Computed values

insertion channel of the gas-phase SiF2 + RhCl(CO)2 reaction leading to Rh(SiClF2)(CO)2
functional: transition-state theory with Eckart tunneling on r2SCAN-D4//ωB97X-D3(BJ)
remark: the same calculation in ωB97M-V missed its lab check on rates; in ωB97M-V at 300 °C it's limited by collisions, so only an upper bound; overstated, as the saddle lies below the reactants; may be far slower at low pressure
log10 of the rate constant in cm³ molecule⁻¹ s⁻¹ (100 °C, high-pressure limit): -9.5
log10 of the rate constant in cm³ molecule⁻¹ s⁻¹ (200 °C, high-pressure limit): -9.5
log10 of the rate constant in cm³ molecule⁻¹ s⁻¹ (300 °C, high-pressure limit): -9.4
log10 of the rate constant in cm³ molecule⁻¹ s⁻¹ (400 °C, high-pressure limit): -9.4

gas-phase reaction HfCp2Cl2 + SiF(OH)(OSiH3)2 → Hf(OSiF(OSiH3)2)Cp2Cl + HCl, second reactant: a molecular model of a silanol beside a fluoride; surface modeled: silica
functional: transition-state theory with Eckart tunneling on r2SCAN-D4//ωB97X-D3(BJ)
remark: not checked against measurements; overstated, as the saddle lies below the reactants
log10 of the rate constant in cm³ molecule⁻¹ s⁻¹ (100 °C, high-pressure limit): -18.0
log10 of the rate constant in cm³ molecule⁻¹ s⁻¹ (200 °C, high-pressure limit): -18.0
log10 of the rate constant in cm³ molecule⁻¹ s⁻¹ (300 °C, high-pressure limit): -18.0
log10 of the rate constant in cm³ molecule⁻¹ s⁻¹ (400 °C, high-pressure limit): -17.9